[GGA-PBE] Al4P2AsSb [Pmm2], +1% uniaxial strain along [100]: E_strain = 0.742 meV atom⁻¹, uniaxial normal stress (compression negative) = 1.031 GPa
[SevenNet-l3i5 (machine-learned potential)] SnGeO4 [P-421m], +3% shear strain between [001] and [110]: E_strain = 3.145 meV atom⁻¹, shear component of the stress tensor = 3.010 GPa
[MACE-MPA-0 (machine-learned potential)] KAlTe2 [I4/mcm], +1% biaxial strain in the (001) plane: E_strain = 0.672 meV atom⁻¹, mean biaxial stress (tension positive) = 0.313 GPa
[PET-MAD-S 1.6 (machine-learned potential)] Ni2Ge [Pnma], -1% biaxial strain in the (100) plane: E_strain = 1.749 meV atom⁻¹, mean biaxial stress (tension positive) = -2.338 GPa
[SevenNet-l3i5 (machine-learned potential)] BaTiO3 [Amm2], +1.5% biaxial strain in the (001) plane, other dimensions held: E_strain = 5.724 meV atom⁻¹, mean biaxial stress (tension positive) = 4.340 GPa
[DFT-LDA] CuBiSCl2 [Cmcm], -2% uniaxial strain along [100]: E_strain = 1.204 meV atom⁻¹, uniaxial normal stress (compression negative) = -0.941 GPa
[vdW-DF-cx] MgCd4Se5 [I-4m2], +2% uniaxial strain along [110], other dimensions held: E_strain = 2.100 meV atom⁻¹, uniaxial normal stress (compression negative) = 1.181 GPa
[PET-OMat-S (machine-learned potential)] A15 Nb3Ge, +2% biaxial strain in the (110) plane: E_strain = 9.668 meV atom⁻¹, mean biaxial stress (tension positive) = 4.297 GPa